Computed values

We ran optB86b-vdW on IrCoRhAl4 [Amm2] (+2% biaxial strain in the (001) plane, other dimensions held) and found that its N(E) within ~0.2 eV of E_F is 0.467 states/eV per atom.
When trigonal Au₄In₃Sn₂Sb [P3m1, #156] is calculated with DFT (r2SCAN), the N(E) within ~0.2 eV of E_F is 0.332 states/eV per atom.
When tetragonal MnRu₅Ga₄ [P4/mmm, #123] is calculated with BEEF-vdW, the N(E) within ~0.2 eV of E_F is 0.775 states/eV per atom, the spin polarisation in the vicinity of the Fermi level is 18.79 % and the highest spin moment of any atom is 2.800 μB.
When tetragonal FeCo₄Zn₂Sn [P4/mmm, #123] is calculated with DFT-PBEsol, the N(E) within ~0.2 eV of E_F is 0.573 states/eV per atom, the spin polarisation in the vicinity of the Fermi level is 3.34 %, the highest spin moment of any atom is 2.714 μB, the MAE (positive for easy axis) is -0.018 meV atom⁻¹, the MAE density (easy axis if positive) is -0.235 MJ/m³ and the orbital contribution to the magnetic moment of the most magnetic element is 0.052 μB.
When monoclinic Ba₃CaLa₂N₄ [Pm, #6] (pressure: 1.5 GPa) is calculated with DFT-PBEsol, the N(E) within ~0.2 eV of E_F is 0.350 states/eV per atom.
When tetragonal ZrHf₄Co [P4/mmm, #123] (uniaxially strained by -1.2% along [001]) is calculated with DFT (r2SCAN), the N(E) within ~0.2 eV of E_F is 1.034 states/eV per atom, the E_strain is 0.401 meV atom⁻¹ and the stress along the uniaxial loading direction (positive for tension) is -0.917 GPa.
We ran r²SCAN+rVV10 on In2Ga3As2Bi3 [Imm2] and found that its N(E) within ~0.2 eV of E_F is 0.069 states/eV per atom.
We ran TM on orthorhombic Pt₃Fe₃Cu₂ [Cmmm, #65] and found that its N(E) within ~0.2 eV of E_F is 0.620 states/eV per atom, its spin polarisation in the vicinity of the Fermi level is -59.34 % and its highest spin moment of any atom is 3.069 μB.
We ran DFT-PBEsol on Zr3Pd5 [P4/mmm] and found that its N(E) within ~0.2 eV of E_F is 0.519 states/eV per atom, its Hill shear modulus is 49.44 GPa, its Hill-averaged Young's modulus is 135.0 GPa, its elastic constant C11 is 203.8 GPa, its elastic constant C12 is 171.6 GPa and its elastic constant C13 is 118.0 GPa.
When tetragonal CoPtNiGa [P4/nmm, #129] is calculated with DFT (LDA), the N(E) within ~0.2 eV of E_F is 1.047 states/eV per atom, the spin polarisation in the vicinity of the Fermi level is -58.17 % and the highest spin moment of any atom is 1.047 μB.
We ran OFR2 on tetragonal Mo₂Ir₃Zn [P4/mmm, #123] and found that its N(E) within ~0.2 eV of E_F is 0.537 states/eV per atom.
When Ta [Im-3m] is calculated with DFT-PBEsol, the N(E) within ~0.2 eV of E_F is 1.330 states/eV per atom and the mean magnitude of the group velocity on the Fermi surface is 6.051 10⁵ m/s.